Al1 Co4 Hf3 (R-3m), using the Hf3Ru4Al cell parameters by GGA-PBEsol -> density of states within about 0.2 eV of the Fermi energy 0.428 states/eV per atom, modulus of rigidity (Hill average) 65.68 GPa, modulus of elasticity (Hill average) 166.0 GPa, stiffness matrix element C11 205.1 GPa, stiffness matrix element C12 68.22 GPa, stiffness matrix element C13 74.39 GPa
Al2 Cu1 Ni3 (P3m1), (11-20) plane strained biaxially by +2.4% by LDA -> density of states within about 0.2 eV of the Fermi energy 0.713 states/eV per atom, strain energy 12.74 meV atom⁻¹, average in-plane stress (tensile positive) 7.245 GPa
In3 Mn2 Pt1 (P4/mmm) by SOGGA -> density of states within about 0.2 eV of the Fermi energy 0.590 states/eV per atom, spin polarization near EF -3.54 %, highest spin moment of any atom 2.863 μ_B
FeRhPdGa (F-43m) by WC -> density of states within about 0.2 eV of the Fermi energy 0.936 states/eV per atom, Fermi-surface average of vF 2.349 10⁵ m/s, spin polarization near EF -61.20 %, highest spin moment of any atom 3.157 μ_B
Ir1 Pd2 (I4/mmm) by r2SCAN+SOC -> density of states within about 0.2 eV of the Fermi energy 1.618 states/eV per atom
Cu1 Ni4 Pt3 (I4/mmm), under 10 GPa by r²SCAN -> density of states within about 0.2 eV of the Fermi energy 1.092 states/eV per atom, spin polarization near EF -69.87 %, highest spin moment of any atom 0.823 μ_B
Ru8 Sn1 (I4/mmm) by GAM -> density of states within about 0.2 eV of the Fermi energy 0.913 states/eV per atom
C2 Sc3 Y3 (C2/m), C2/m ordering, 61% unlike pairs by LDA -> density of states within about 0.2 eV of the Fermi energy 1.292 states/eV per atom
Pd1 Sr5 (P4/mmm) by LDA -> density of states within about 0.2 eV of the Fermi energy 0.852 states/eV per atom
Cu3 Pt1 (P4/nmm), (001) plane strained biaxially by -2.4% by GGA-PBEsol -> density of states within about 0.2 eV of the Fermi energy 0.523 states/eV per atom, average in-plane stress (tensile positive) -3.491 GPa
Ga2 La1 Zn4 (Cmmm) by mBEEF -> density of states within about 0.2 eV of the Fermi energy 0.320 states/eV per atom
F6 Pt1 Ta1 (C2/m), (100) plane strained biaxially by -1.2% by LDA -> density of states within about 0.2 eV of the Fermi energy 0.462 states/eV per atom, strain energy 0.759 meV atom⁻¹, average in-plane stress (tensile positive) -0.809 GPa